- gas-phase oxidative addition Rh(C2H4)(acac) + N2H4 → Rh(C2H4)(acac)(NH2)2, acac: acetylacetonate: ωB97X-D3(BJ) N-N distance (broken bond, in the product) 3.23 Å, N-N Mayer bond order (broken bond, in the product) 0.09, Rh-N distance (shorter new bond in the product) 1.90 Å, Rh-N Mayer bond order (shorter new bond in the product) 1.07, Rh-N distance (longer new bond in the product) 1.98 Å, Rh-N Mayer bond order (longer new bond in the product) 1.05